First-principles data

[PBEsol on HSE06+D3(BJ) geometries] a-HfO₂ on monolayer WSe₂, model's 16 W atoms bonded to six Se in the monolayer WSe2 in a stack (remark: atoms' shifts narrowly missed their lab check; one small model of the interface): mean initial-state W 4f binding-energy shift (relative to the mean line inside the monolayer WSe2) = 0.00 eV, lowest initial-state W 4f binding-energy shift (relative to the mean line inside the monolayer WSe2) = -0.08 eV, highest initial-state W 4f binding-energy shift (relative to the mean line inside the monolayer WSe2) = 0.09 eV